| compound | space group | system | theory | remark | result |
|---|---|---|---|---|---|
| Ti3Bi | Pm-3n, No. 223 | magnesium atom occupying a bismuth lattice site, substituted fraction x = 1/8 | SCAN | - | N(E) within ~0.4 eV of E_F 1.449 states/eV per atom |
| Y2CuCo3Ge4 | P-4m2, No. 115 | - | PBEsol | - | N(E) within ~0.4 eV of E_F 0.743 states/eV per atom; spin polarization P close to the Fermi level -7.98 %; maximum spin magnetic moment on a single atom 0.634 Bohr magnetons |
| MnPd2Ga | P4/mmm, No. 123 | neutral gallium-on-palladium antisite, 32-site supercell | PBEsol | - | N(E) within ~0.4 eV of E_F 0.539 states/eV per atom; spin polarization P close to the Fermi level -51.80 %; net spin magnetic moment per cell 31.63 Bohr magnetons; maximum spin magnetic moment on a single atom 3.775 Bohr magnetons |
| Ti3CN2 | P4/nmm | neutral C vacancy, 48-atom cell | PBEsol | - | N(E) within ~0.4 eV of E_F 0.354 states/eV per atom |
| Mg4In3 | P6_3/m, No. 176 | silicon atom occupying an indium lattice site, 8.33% Si doping | r2SCAN | - | N(E) within ~0.4 eV of E_F 0.380 states/eV per atom |
| Hf5TaC4N2 | P-3m1, No. 164 | neutral hafnium vacancy defect (site 3 of 3), 36-site supercell | r²SCAN+SOC | - | N(E) within ~0.4 eV of E_F 0.186 states/eV per atom |
| TiPd9Te2 | P4/mmm, No. 123 | - | PBEsol | - | N(E) within ~0.4 eV of E_F 0.760 states/eV per atom |
| HfNiAuAl | P-3m1, No. 164 | scandium atom occupying a hafnium lattice site, substituted fraction x = 1/8 | HSE06 | - | N(E) within ~0.4 eV of E_F 0.308 states/eV per atom |
| Ni3Cu3S8 | R-3m, No. 166 | neutral copper-on-nickel antisite, 28-site supercell | HSE06 | - | N(E) within ~0.4 eV of E_F 0.441 states/eV per atom |
| La3Ga6SiGe5 | R3, No. 146 | - | r2SCAN | - | N(E) within ~0.4 eV of E_F 0.319 states/eV per atom; energy relative to the composition-weighted average of LaGa2Ge2 and LaGa2Si2 in their P-3m1 forms -0.336 meV/atom |
| Mg5Zn3 | C2/m, No. 12 | - | LDA (VWN) | doubtful | N(E) within ~0.4 eV of E_F 0.325 states/eV per atom |
| Ni3Au2CuSn6 | P-3m1, No. 164 | neutral gold vacancy defect, 36-site supercell | r2SCAN | - | N(E) within ~0.4 eV of E_F 0.433 states/eV per atom |
| CrPt6In | P4/mmm, No. 123 | niobium atom occupying a chromium lattice site, substituted fraction x = 1/4 | HSEsol | - | N(E) within ~0.4 eV of E_F 0.527 states/eV per atom; spin polarization P close to the Fermi level 13.48 %; net spin magnetic moment per cell 10.55 Bohr magnetons; maximum spin magnetic moment on a single atom 3.378 Bohr magnetons |
| SrIr2In2 | P4/nmm | neutral In-on-Ir antisite (4-fold site), 30-atom cell | r²SCAN+D3(BJ)-ATM | - | N(E) within ~0.4 eV of E_F 0.441 states/eV per atom |
| Zr5BSn3 | P63/mcm | neutral Sn vacancy, 36-atom cell | r²SCAN+SOC | - | N(E) within ~0.4 eV of E_F 0.637 states/eV per atom |
| HfZrV4 | F-43m, No. 216 | - | WC | - | N(E) within ~0.4 eV of E_F 1.928 states/eV per atom |